Within DFT-HSE06, O-site N in amorphous Ga-Zn mixed oxide ([Ga]:[Zn] = 1:1) (at an O site originally bonded to Ga at 1.91 Å, Zn at 1.98 Å, Zn at 2.00 Å, Zn at 2.02 Å) (remark: a learned potential made the glass; not checked against measurements, and a related check on crystals missed; a single hole may be bound too weakly; one site in one model) is found to have an effective correlation energy U of -0.35 eV.
Within DFT-HSE06, interstitial O₂ in a-InGaZnO₄ (cooling rate 3 K/ps) (at a site beside a void where it rests at charge 0 as a triplet O2 molecule, with O bonded to Zn at 2.25 Å, and O bonded to In at 2.52 Å) (remark: a learned potential made the glass; not checked against measurements, and a related check on crystals missed; one site in one model) is found to have an effective correlation energy U of 0.53 eV.
a Si vacancy near the interface of SiO2 on Si(001) under 1.5% biaxial compression (7.7 Å into the Si from interface 1, at a site bonded to 4 Si) was studied in TASK (remark: one site in one model; the same calculation in HSE06 missed its lab check), where its effective correlation energy U (charge +1) equals 0.26 eV, its effective correlation energy U (charge 0) equals 0.58 eV and its effective correlation energy U (charge -1) equals 0.36 eV.
Within DFT-HSE06, an interstitial O2 molecule in amorphous In-Ga-Zn oxide (In:Ga:Zn = 3:1:2) (at a site beside a void where it rests at charge 0 as a triplet O2 molecule, with O bonded to no metal, and O bonded to no metal) (remark: a learned potential made the glass; not checked against measurements, and a related check on crystals missed; one site in one model) is found to have an effective correlation energy U of 0.49 eV.
interstitial O near the interface of amorphous Al2O3 on amorphous InGaZn4O7 (0.3 Å into the amorphous Al2O3 from interface 2, bonded to 1 Al + 1 O at charge 0, bonded to 2 Al + 1 Ga at charge -2) was studied in HISS (remark: one site in one model; not converged with the cell's size; the same calculation in HSE06 missed its lab check), where its effective correlation energy U (charge -1) equals -0.56 eV.
Within DFT-r2SCAN, an N vacancy near the interface of pseudomorphic Al0.25Ga0.75N on GaN(0001) (4.1 Å into the Al0.25Ga0.75N from interface 2, the N face, (000-1), of GaN against Al0.25Ga0.75N, at a site bonded to 1 Al + 3 Ga) (remark: one site in one model; the same calculation in HSE06 missed its lab check) is found to have an effective correlation energy U (charge +2) of -0.02 eV, an effective correlation energy U (charge +1) of 2.59 eV and an effective correlation energy U (charge 0) of 0.27 eV.
Within DD-PBE0, self-localized holes in the peroxide configuration (q = +2) in an amorphous In-Ga-O network with 3 In to every 1 Ga (on atoms within a few Å of an O site at the top of the valence band, originally bonded to Ga at 1.90 Å, In at 2.13 Å, In at 2.18 Å) (remark: a learned potential made the glass; not checked against measurements, and a related check on crystals missed; a single hole may be bound too weakly; one site in one model; includes a lasting rearrangement of the glass) is found to have an effective correlation energy U of -0.66 eV.
Within DFT-r2SCAN, interstitial hydrogen close to the interface of SiO₂ with the (11̄00) face of 4H-SiC (5.6 Å into the amorphous SiO2 from interface 2, bonded to 1 O at charge +1, bonded to 1 Si at charge -1) (remark: one site in one model; the H stays a proton, with its electrons on the stack's own atoms; the same calculation in HSE06 missed its lab check) is found to have an effective correlation energy U (charge 0) of -1.08 eV.
Within HISS, O-site N in amorphous In-Zn mixed oxide ([In]:[Zn] = 1:2) (at an O site originally bonded to Zn at 2.02 Å, Zn at 2.04 Å, In at 2.09 Å, In at 2.16 Å) (remark: a learned potential made the glass; not checked against measurements, and a related check on crystals missed; a single hole may be bound too weakly; one site in one model) is found to have an effective correlation energy U of 0.13 eV.
Within DD-PBE0, interstitial O in amorphous In-Ga oxide (In:Ga = 1:1) (at a site where it rests at charge 0 as a peroxide ion, with O bonded to Ga at 1.95 Å, and O bonded to Ga at 1.92 Å, Ga at 1.96 Å) (remark: a learned potential made the glass; not checked against measurements, and a related check on crystals missed; a single hole may be bound too weakly; one site in one model) is found to have an effective correlation energy U of -0.17 eV.
O-site N in amorphous In-Ga mixed oxide ([In]:[Ga] = 2:1) (at an O site originally bonded to Ga at 1.87 Å, Ga at 1.89 Å, In at 2.41 Å, In at 2.47 Å) was studied in HISS (remark: a learned potential made the glass; not checked against measurements, and a related check on crystals missed; a single hole may be bound too weakly; one site in one model; a lower form of another sort isn't counted), where its effective correlation energy U equals -0.47 eV.
Within DFT-HSE06, a Ga vacancy near the interface of Al2O3 on GaN(0001) (6.1 Å into the GaN from interface 1, the Ga face, (0001), of GaN against Al2O3, at a site bonded to 4 N) (remark: one site in one model; the defect moves or rebonds away from this site; a broken-symmetry spin state; this method missed its lab check) is found to have an effective correlation energy U (charge +2) of 0.03 eV and an effective correlation energy U (charge +1) of -0.24 eV.
an O vacancy near the interface of amorphous HfO2 on amorphous In3GaZn2O8 (0.4 Å into the amorphous HfO2 from interface 1, at a site bonded to 2 Hf + 1 In + 1 Zn) was studied in TASK (remark: one site in one model; includes a wider rearrangement of the stack; not converged with the cell's size; a lower structure may be missing; the same calculation in HSE06 missed its lab check), where its effective correlation energy U (charge +1) equals -0.51 eV.
O_i in a-In-Ga-Zn-O (In:Ga:Zn = 10:1:1) (at a site where it rests at charge 0 as a peroxide ion, with O bonded to In at 2.13 Å, In at 2.20 Å, and O bonded to In at 2.14 Å, In at 2.29 Å, In at 2.47 Å) was studied in HSE06 (relaxed in HSE06) (remark: a learned potential made the glass; not checked against measurements, and a related check on crystals missed; one site in one model), where its effective correlation energy U equals -0.12 eV.
a peroxide defect formed by hole self-trapping (charge state +2) in amorphous In-Ga-Zn-O (In:Ga:Zn = 1:2:1) (on atoms within a few Å of an O site at the top of the valence band, originally bonded to Zn at 1.89 Å, Zn at 1.92 Å, Zn at 1.94 Å) was studied in DD-PBE0 (remark: a learned potential made the glass; not checked against measurements, and a related check on crystals missed; a single hole may be bound too weakly; one site in one model; includes a lasting rearrangement of the glass), where its effective correlation energy U equals -1.29 eV.
an interstitial O2 molecule in amorphous In-Ga-Zn oxide (In:Ga:Zn = 2:1:3) (at a site beside a void where it rests at charge 0 as a triplet O2 molecule, with O bonded to Zn at 2.15 Å, and O bonded to no metal) was studied in DD-PBE0 (remark: a learned potential made the glass; not checked against measurements, and a related check on crystals missed; one site in one model), where its effective correlation energy U equals 0.74 eV.
O-site N in amorphous In-Ga mixed oxide ([In]:[Ga] = 1:5) (at an O site originally bonded to Ga at 1.83 Å, Ga at 1.85 Å, In at 2.13 Å) was studied in HSE06 (relaxed in HSE06) (remark: a learned potential made the glass; not checked against measurements, and a related check on crystals missed; one site in one model), where its effective correlation energy U equals 0.69 eV.
an O vacancy near the interface of HfO2 on Si(001) (6.6 Å into the amorphous HfO2 from interface 2, the lower (001) face of Si against HfO2, at a site bonded to 3 Hf) was studied in DFT-r2SCAN (remark: one site in one model; a lower structure may be missing; the same calculation in HSE06 missed its lab check), where its effective correlation energy U (charge +1) equals -0.13 eV.
Within TASK, interstitial hydrogen near the interface between amorphous Al₂O₃ and the underlying amorphous SiO₂ (3.6 Å into the amorphous SiO2 from interface 2, bonded to 1 O at charge +1, bonded to 1 Si at charge -1) (remark: one site in one model; a lower state of another sort isn't counted; the same calculation in HSE06 missed its lab check) is found to have an effective correlation energy U (charge 0) of -1.27 eV.
N on O's site in amorphous In-Zn oxide (In:Zn = 1:1) (at an O site originally bonded to Zn at 1.93 Å, Zn at 1.95 Å, In at 2.05 Å, Zn at 2.18 Å) was studied in HISS (remark: a learned potential made the glass; not checked against measurements, and a related check on crystals missed; a single hole may be bound too weakly; one site in one model), where its effective correlation energy U equals -0.24 eV.
Within DFT-r2SCAN, an N vacancy near the interface of Si2N2O on Si(001) (1.7 Å into the amorphous Si2N2O from interface 2, at a site bonded to 3 Si) (remark: one site in one model; a nearby site is lower; a lower state of another sort isn't counted; the same calculation in HSE06 missed its lab check) is found to have an effective correlation energy U (charge 0) of 0.59 eV.
Within HISS, nitrogen incorporated in place of oxygen in an amorphous oxide of In, Ga and Zn in the atomic ratio 2:1:2 (at an O site originally bonded to Zn at 1.96 Å, In at 2.10 Å, In at 2.18 Å, In at 2.33 Å) (remark: a learned potential made the glass; not checked against measurements, and a related check on crystals missed; a single hole may be bound too weakly; one site in one model; may include the glass's own relaxation; includes a lasting rearrangement of the glass) is found to have an effective correlation energy U of -0.06 eV.
Within HISS, O-vacancy defect near the interface of an amorphous SiO₂ film on amorphous InGaZnO₄ (6.4 Å into the amorphous InGaZnO4 from interface 1, at a site bonded to 1 Ga + 1 In + 1 Zn) (remark: one site in one model; a nearby site is lower; a lower state of another sort isn't counted; a lower structure may be missing; the same calculation in HSE06 missed its lab check) is found to have an effective correlation energy U (charge +1) of -1.05 eV.
Within DFT-r2SCAN, Si dangling bond back-bonded to one Ge, one O and one Si near the interface of HfO₂/SiO₂ on Si₀.₇₅Ge₀.₂₅(001) pseudomorphically strained to Si (0.6 Å into the Si0.75Ge0.25 from interface 1, the upper (001) face of Si0.75Ge0.25 against SiO2) (remark: one site in one model; the same calculation in HSE06 failed its lab check on Si and SiC) is found to have an effective correlation energy U (charge 0) of 0.89 eV.